MnCo4Ga3 (R-3m), -2.4% biaxial strain in the (0001) plane by r2SCAN -> electronic density of states near the Fermi level (within about 0.2 eV) 0.518 states/eV per atom, spin polarization ratio near the Fermi energy 33.67 %, maximum atom-resolved spin moment 3.266 μB, energy relative to the unstrained structure 17.50 meV atom⁻¹, mean in-plane stress σ_∥ (positive = tensile) -10.30 GPa
La2Sc3In2N7 (R3m) by MACE-MPA-0 (machine-learned potential) -> K_0 160 GPa